Al (Fm-3m), H-H pair (interstitial H), 108-site supercell, 4.00 Å apart, sharing no host neighbours, each H beside 4 Al by PBEsol on rescaled r2SCAN geometries (remark: not checked against measurements; takes r2SCAN's k-mesh correction, which is too large for this functional) → Eb (positive if bound) 0.000 eV
W adatom on a free-standing 1H-MoTe2 monolayer containing a single top-layer Te vacancy by RPBE on r2SCAN+rVV10 geometries (remark: the same calculation in r2SCAN+rVV10 missed its lab check) → E_ads at the most favorable site, referenced to the isolated atom, positive for binding 5.37 eV, ΔETS for atom permeation, referenced to the gas-phase atom -0.81 eV, energy relative to an adatom on the pristine sheet at its deepest site -4.31 eV, energy at the top of the pass-through path measured from the adatom state on the pristine monolayer 0.26 eV
Cu (Fm-3m), H-P pair (interstitial H and P on Cu's site), 108-site supercell, 3.16 Å apart, sharing 3 host neighbours, H beside 6 Cu by r2SCAN (remark: not checked against measurements) → Eb (positive if bound) -0.013 eV
one Cu atom on free-standing pristine graphene, at 4% biaxial tension by RPBE on r2SCAN+rVV10 geometries (remark: the same calculation in r2SCAN+rVV10 missed its lab check) → E_ads at the most favorable site, referenced to the isolated atom, positive for binding 0.04 eV, ΔETS for atom permeation, referenced to the gas-phase atom 7.32 eV
one vanadium adatom on free-standing graphene bearing a Stone-Wales defect by HSE06+rVV10 on r2SCAN+rVV10 geometries (remark: the same calculation in r2SCAN+rVV10 missed its lab check) → E_ads at the most favorable site, referenced to the isolated atom, positive for binding 1.99 eV, ΔETS for atom permeation, referenced to the gas-phase atom 1.55 eV, energy relative to an adatom on the pristine sheet at its deepest site -1.23 eV, energy at the top of the pass-through path measured from the adatom state on the pristine monolayer 2.31 eV
single In atom on a freestanding h-BN sheet, one layer thick, with one B atom removed by RPBE on r2SCAN+rVV10 geometries (remark: the same calculation in r2SCAN+rVV10 missed its lab check) → E_ads at the most favorable site, referenced to the isolated atom, positive for binding 5.18 eV, ΔETS for atom permeation, referenced to the gas-phase atom -3.72 eV, energy relative to an adatom on the pristine sheet at its deepest site -5.29 eV, energy at the top of the pass-through path measured from the adatom state on the pristine monolayer -3.83 eV
one Li atom on free-standing monolayer 1H-MoSe2 with a vacancy of one Mo and three of its Se neighbours (cut from the upper face) by r2SCAN+rVV10 (remark: this method missed its lab check) → E_ads at the most favorable site, referenced to the isolated atom, positive for binding 2.75 eV, ΔETS for atom permeation, referenced to the gas-phase atom -2.49 eV, energy at the most stable site relative to bulk Li -1.13 eV, transition-state energy of through-layer migration, bulk lithium as reference -0.87 eV, energy relative to an adatom on the pristine sheet at its deepest site -1.15 eV, energy at the top of the pass-through path measured from the adatom state on the pristine monolayer -0.89 eV
single Pd atom on freestanding pristine monolayer GaS by RPBE on r2SCAN+rVV10 geometries (remark: the same calculation in r2SCAN+rVV10 missed its lab check) → E_ads at the most favorable site, referenced to the isolated atom, positive for binding 2.04 eV, ΔETS for atom permeation, referenced to the gas-phase atom -0.46 eV
one Au atom on free-standing monolayer 1T-HfS2 with one S vacancy in the upper face by HSE06+rVV10 on r2SCAN+rVV10 geometries (remark: the same calculation in r2SCAN+rVV10 missed its lab check) → E_ads at the most favorable site, referenced to the isolated atom, positive for binding 4.51 eV, ΔETS for atom permeation, referenced to the gas-phase atom -0.49 eV, energy relative to an adatom on the pristine sheet at its deepest site -3.50 eV, energy at the top of the pass-through path measured from the adatom state on the pristine monolayer 0.52 eV
one palladium atom on a free-standing, defect-free hexagonal BN monolayer by rev-vdW-DF2 on r2SCAN+rVV10 geometries (remark: the same calculation in r2SCAN+rVV10 missed its lab check) → E_ads at the most favorable site, referenced to the isolated atom, positive for binding 1.11 eV, ΔETS for atom permeation, referenced to the gas-phase atom 5.60 eV
one Ni atom on a free-standing pristine WS2 monolayer with the trigonal prismatic 1H structure by HSE06+rVV10 on r2SCAN+rVV10 geometries (remark: the same calculation in r2SCAN+rVV10 missed its lab check) → E_ads at the most favorable site, referenced to the isolated atom, positive for binding 2.08 eV, ΔETS for atom permeation, referenced to the gas-phase atom 1.76 eV
isolated Mn atom on substrate-free 1H-WS2 single layer with a same-side S vacancy pair on nearest-neighbour sites of the upper face by rev-vdW-DF2 on r2SCAN+rVV10 geometries (remark: the same calculation in r2SCAN+rVV10 missed its lab check) → E_ads at the most favorable site, referenced to the isolated atom, positive for binding 3.25 eV, ΔETS for atom permeation, referenced to the gas-phase atom 0.10 eV, energy relative to an adatom on the pristine sheet at its deepest site -2.81 eV, energy at the top of the pass-through path measured from the adatom state on the pristine monolayer 0.54 eV